Simulation summary

Calculations on the magnesium zirconium nitride Mg4ZrN4 [P-43m, cubic] with DFT (PBE) yield a calculated band-gap energy of 2.5 eV.